DFT results

Compound & Symmetry & Theory & d ln μ/d ln V of the magnetic moment μ & Bulk modulus under hydrostatic loading [GPa] \\
\hline
monoclinic Ba2Ir3O10 & C2/m, No. 12 & r²SCAN & 0.93 & 129 \\
hexagonal Ca2IrO4 & P-62m, No. 189 & r²SCAN & 0.19 & 141 \\
NbWCr4 & F-43m & r²SCAN & 5.52 & 267 \\
LaFeBN & P4/nmm & r²SCAN & 1.30 & 142 \\
Ti6GaN & R-3 & r²SCAN & 4.28 & 137 \\
Ca3P & P21/m & r2SCAN+rVV10 & -0.47 & 26.2 \\
rhombohedral Zr3TaV8 & R3m, No. 160 & r²SCAN & 7.52 & 108 \\
cubic Cu3CrSe4 & P-43m, No. 215 & r²SCAN & 0.39 & 37.1 \\
trigonal Ca3Mn2Cu2As4 & P-3m1, No. 164 & r²SCAN & 0.27 & 63.8 \\
Ta2Mn3Co & R-3m & r²SCAN & 1.71 & 184 \\
orthorhombic LuFeC2 & Amm2, No. 38 & r²SCAN & 1.39 & 155 \\
monoclinic YCoF6 & C2, No. 5 & r2SCAN+U & 0.00 & 42.5 \\